mBJ predicts that LaAlSe₂ in Pmn2₁ has a theoretical energy gap of 1.34 eV. HSE gives YSc₃C₂Se₂ in P3m1 (at the lattice parameters of YSc₃C₂S₂) a N(E) within ~0.2 eV of EF of 0.029 states/eV per atom. RPA@r2SCAN gives AlSc₃O₆ in R3 an E_form of -3.69 eV atom⁻¹. MACE-MPA-0 (machine-learned potential) predicts that Mn₂CoSn in F-43m (uniaxial [111] strain of -1.2%) has a cell volume per atom of 13.7 Å3/atom. GLLB-SC predicts that Sr₃NF₃ in P2₁/m has an electron effective mass m* of 0.49 m₀. DFT-LDA gives MnFeZn₄ in P4/mmm (uniaxial [100] strain of +0.8%) a magnetization M of 0.84 μB/atom. GGA-PBEsol predicts that Cd4Zn3Se7 in R3m (remark: without LO-TO splitting) has a highest phonon wavenumber at q = 0 (without LO–TO splitting) of 232 cm^-1. MACE-MPA-0 (machine-learned potential) gives Sr₂NiO₂F₂ in I4/mmm a C44 of 32.38 GPa, a Voigt-Reuss-Hill Poisson ratio ν_VRH of 0.248, a longitudinal sound velocity vl (polycrystalline) of 5.109 km/s, a transverse acoustic velocity vT in polycrystalline form of 2.956 km/s and a Debye temperature derived from elastic moduli of 394.7 K.